DFT results

melt-quenched amorphous InGaZnO4 (quench rate 270 K/ps), O atom (bonded to 2 In and 2 Ga at 1.89 to 2.21 Å), defect-free, quenched sample 4 / r²SCAN (remark: such values missed their lab check; a learned potential made the glass) / quadrupole coupling C_Q of ¹⁷O -0.91 MHz / field-gradient asymmetry η 0.80